DFT results

TaSe<sub>2</sub>, antimony substitutional on tantalum in a sheet, Sb doping level: 25% by PW91 (remark: doubtful) -> density of states within about 0.4 eV of the Fermi level 0.443 states/eV per atom
TaNbWSi6 (P2), Ge substituting for Si (next to 1 Nb, 9 Si, 1 Ta and 3 W), 1 in 24 by MACE-MPA-0 (machine-learned potential) -> substitution energy 0.58 eV
(010) In<sub>2</sub>Sn surface (C2/m, monoclinic), 8.4 Å thick by PET-MAD-S 1.6 (machine-learned potential) -> surface energy 0.40 J/m2
GaAlSb<sub>2</sub> (R3m, rhombohedral), neutral antimony-site vacancy (next to 1 Al and 3 Ga), 28-atom supercell, referenced to the pure elements by AM05 (remark: doubtful: it includes the strain energy of another functional's geometry) -> formation energy 3.12 eV